PBEsol (partly with r²SCAN force constants) + T-matrix and Boltzmann transport gives an interstitial Mg atom in zinc-blende aluminum arsenide (charge +2, no free-carrier scattering, 1e20 defects/cm³) (remark: the same calculation in r2SCAN missed its lab check on dopants that give free carriers; the defect's scattering is probably a little low) a relative reduction in κph (300 K) of 40 % and a defect contribution to the thermal resistivity at 300 K of 9.5 m K/kW.

r²SCAN + T-matrix and Boltzmann transport gives H at a substitutional site in cubic diamond (carbon) (neutral, 1 unpaired electron, H relaxed off the site, 1e20 defects/cm³) (remark: this method missed its lab check; leaves out scattering by the defect's spin or reorientation) a relative reduction in κph (300 K) of 70 % and a defect contribution to the thermal resistivity at 300 K of 1.0 m K/kW.

r²SCAN + T-matrix and Boltzmann transport predicts that substitutional N on the O site in indium gallium zinc oxide (R3m) (ordered model, (3 Ga + 1 Zn)-coordinated O site, charge -1, no free-carrier scattering, 1e20 defects/cm³, averaged over directions) (remark: this method missed its lab check on dopants that give free carriers; the defect's scattering is probably a little low; the real, disordered material conducts heat much less well; probably a little high, from the phonon mesh) has a relative reduction in κph (300 K) of 3.5 % and a defect contribution to the thermal resistivity at 300 K of 1.5 m K/kW.

PBEsol (partly with r²SCAN force constants) + T-matrix and Boltzmann transport gives Cr on Si's site in diamond cubic Si (Fd-3m) (neutral, 2 unpaired electrons, 1e20 defects/cm³) (remark: the same calculation in r2SCAN missed its lab check; leaves out scattering by the defect's spin or reorientation; from a small supercell, whose images affect the defect strongly) a relative reduction in κph (300 K) of 47 % and a defect contribution to the thermal resistivity at 300 K of 6.8 m K/kW.

r²SCAN + T-matrix and Boltzmann transport predicts that Hf on Al's site in wurtzite AlN (P63mc) (charge +1, no free-carrier scattering, 1e20 defects/cm³, averaged over directions) (remark: this method missed its lab check on dopants that give free carriers; the defect's scattering is probably a little low) has a relative reduction in κph (300 K) of 67 % and a defect contribution to the thermal resistivity at 300 K of 5.9 m K/kW.

r²SCAN + T-matrix and Boltzmann transport gives Er on Sn's site in rutile SnO2 (P42/mnm) (charge -1, no free-carrier scattering, 1e20 defects/cm³, averaged over directions) (remark: this method missed its lab check on dopants that give free carriers; the defect's scattering is probably a little low) a relative reduction in κph (300 K) of 25 % and a defect contribution to the thermal resistivity at 300 K of 7.0 m K/kW.

PBEsol (partly with r²SCAN force constants) + T-matrix and Boltzmann transport gives substitutional H on the O site in α-alumina (charge +1, no free-carrier scattering, 1e20 defects/cm³, averaged over directions) (remark: the same calculation in r2SCAN missed its lab check on dopants that give free carriers; the defect's scattering is probably a little low) a relative reduction in κph (300 K) of 8.6 % and a defect contribution to the thermal resistivity at 300 K of 2.6 m K/kW.

r²SCAN + T-matrix and Boltzmann transport predicts that an interstitial Mg atom in cubic boron arsenide (F-43m) (charge +2, no free-carrier scattering, 1e20 defects/cm³) (remark: this method missed its lab check on dopants that give free carriers) has a relative reduction in κph (300 K) of 88 % and a defect contribution to the thermal resistivity at 300 K of 5.2 m K/kW.

r²SCAN + T-matrix and Boltzmann transport predicts that substitutional P on the N site in beta-silicon nitride (6h N site, neutral, P relaxed off the site, 1e20 defects/cm³, averaged over directions) (remark: this method missed its lab check; may not be converged in the phonon mesh; this method makes the pure crystal's conductivity far too high; a defect's relative effect may be much too large) has a relative reduction in κph (300 K) of 49 %.

r²SCAN + T-matrix and Boltzmann transport gives Ta at a substitutional site in diamond-cubic germanium (Fd-3m) (charge -1, 2 unpaired electrons, no free-carrier scattering, 1e20 defects/cm³) (remark: this method missed its lab check on dopants that give free carriers; leaves out scattering by the defect's spin or reorientation) a relative reduction in κph (300 K) of 44 % and a defect contribution to the thermal resistivity at 300 K of 13 m K/kW.

HSE06 (partly with r²SCAN force constants) + T-matrix and Boltzmann transport gives substitutional Cd on the Mg site in periclase (magnesium oxide) (neutral, 1e20 defects/cm³) (remark: the same calculation in r2SCAN missed its lab check) a relative reduction in κph (300 K) of 24 % and a defect contribution to the thermal resistivity at 300 K of 5.8 m K/kW.

PBEsol (partly with r²SCAN force constants) + T-matrix and Boltzmann transport predicts that substitutional Si on the Ga site in cubic gallium arsenide (charge +1, no free-carrier scattering, 1e20 defects/cm³) (remark: the same calculation in r2SCAN missed its lab check on dopants that give free carriers; the defect's scattering is probably a little low) has a relative reduction in κph (300 K) of 15 % and a defect contribution to the thermal resistivity at 300 K of 4.9 m K/kW.

PBEsol (partly with r²SCAN force constants) + T-matrix and Boltzmann transport gives Mg on Ge's site in zinc-blende GeSi (F-43m) (ordered model, neutral, 2 unpaired electrons, 1e20 defects/cm³) (remark: the same calculation in r2SCAN missed its lab check; leaves out scattering by the defect's spin or reorientation; the change in the bonds probably reaches beyond the atoms calculated; rough, as its electronic state depends on the k-points; the real, disordered material conducts heat much less well) a relative reduction in κph (300 K) of 64 % and a defect contribution to the thermal resistivity at 300 K of 17 m K/kW.

HSE06 (partly with r²SCAN force constants) + T-matrix and Boltzmann transport gives substitutional Cr on the Ga site in monoclinic gallium oxide (octahedral Ga site, neutral, 3 unpaired electrons, 1e20 defects/cm³, averaged over directions) (remark: the same calculation in r2SCAN missed its lab check; leaves out scattering by the defect's spin or reorientation; probably a little high, from the phonon mesh) a relative reduction in κph (300 K) of 2.3 % and a defect contribution to the thermal resistivity at 300 K of 1.5 m K/kW.

PBEsol (partly with r²SCAN force constants) + T-matrix and Boltzmann transport gives an interstitial Al atom in 3C-silicon carbide (F-43m) (charge +3, no free-carrier scattering, 1e20 defects/cm³) (remark: the same calculation in r2SCAN missed its lab check on dopants that give free carriers; the defect's scattering is probably a little low; may not be converged in the phonon mesh) a relative reduction in κph (300 K) of 45 % and a defect contribution to the thermal resistivity at 300 K of 1.7 m K/kW.

PBEsol (partly with r²SCAN force constants) + T-matrix and Boltzmann transport predicts that an interstitial B atom in hexagonal gallium nitride (charge +3, no free-carrier scattering, 1e20 defects/cm³, averaged over directions) (remark: the same calculation in r2SCAN missed its lab check on dopants that give free carriers; the defect's scattering is probably a little low; from a small supercell, whose images affect the defect strongly; rough, as an atom is too loosely held to be harmonic; the force constants are rough) has a relative reduction in κph (300 K) of 80 % and a defect contribution to the thermal resistivity at 300 K of 18 m K/kW.

HSE06 (partly with r²SCAN force constants) + T-matrix and Boltzmann transport predicts that substitutional Sb on the Ga site in cubic gallium phosphide (charge +2, no free-carrier scattering, 1e20 defects/cm³) (remark: the same calculation in r2SCAN missed its lab check on dopants that give free carriers; the defect's scattering is probably a little low) has a relative reduction in κph (300 K) of 44 % and a defect contribution to the thermal resistivity at 300 K of 7.0 m K/kW.

PBEsol (partly with r²SCAN force constants) + T-matrix and Boltzmann transport gives an interstitial Cu atom in wurtzite zinc oxide (charge +1, no free-carrier scattering, 1e20 defects/cm³, averaged over directions) (remark: the same calculation in r2SCAN missed its lab check on dopants that give free carriers; the defect's scattering is probably a little low) a relative reduction in κph (300 K) of 43 % and a defect contribution to the thermal resistivity at 300 K of 17 m K/kW.

PBEsol (partly with r²SCAN force constants) + T-matrix and Boltzmann transport gives Be on In's site in zinc-blende InP (F-43m) (charge -1, no free-carrier scattering, 1e20 defects/cm³) (remark: the same calculation in r2SCAN missed its lab check on dopants that give free carriers; the defect's scattering is probably a little low) a relative reduction in κph (300 K) of 50 % and a defect contribution to the thermal resistivity at 300 K of 20 m K/kW.

r²SCAN + T-matrix and Boltzmann transport gives interstitial F in BN (F-43m) (charge +1, no free-carrier scattering, 1e20 defects/cm³) (remark: this method missed its lab check on dopants that give free carriers; the defect's scattering is probably a little low) a relative reduction in κph (300 K) of 45 % and a defect contribution to the thermal resistivity at 300 K of 1.0 m K/kW.

HSE06 (partly with r²SCAN force constants) + T-matrix and Boltzmann transport gives Mg on B's site in zinc-blende BP (F-43m) (charge -1, no free-carrier scattering, 1e20 defects/cm³) (remark: the same calculation in r2SCAN missed its lab check on dopants that give free carriers) a relative reduction in κph (300 K) of 67 % and a defect contribution to the thermal resistivity at 300 K of 3.8 m K/kW.

PBEsol (partly with r²SCAN force constants) + T-matrix and Boltzmann transport gives aluminum vacancies in cubic aluminum phosphide (charge -3, no free-carrier scattering, 1e20 defects/cm³) (remark: the same calculation in r2SCAN missed its lab check on dopants that give free carriers; the defect's scattering is probably a little low; the change in the bonds probably reaches beyond the atoms calculated; a lower structure may have been missed; this charge state may not be the stable one) a relative reduction in κph (300 K) of 57 % and a defect contribution to the thermal resistivity at 300 K of 16 m K/kW.

HSE06 (partly with r²SCAN force constants) + T-matrix and Boltzmann transport gives H on O's site in bixbyite In2O3 (Ia-3) (charge +1, no free-carrier scattering, 1e20 defects/cm³) (remark: the same calculation in r2SCAN missed its lab check on dopants that give free carriers; the defect's scattering is probably a little low; rough, as an atom is too loosely held to be harmonic) a relative reduction in κph (300 K) of 22 % and a defect contribution to the thermal resistivity at 300 K of 22 m K/kW.

r²SCAN + T-matrix and Boltzmann transport predicts that substitutional C on the As site in zinc-blende indium arsenide (charge -1, no free-carrier scattering, 1e20 defects/cm³) (remark: this method missed its lab check on dopants that give free carriers; the defect's scattering is probably a little low; the host's gap nearly or wholly closes in this functional) has a relative reduction in κph (300 K) of 26 % and a defect contribution to the thermal resistivity at 300 K of 15 m K/kW.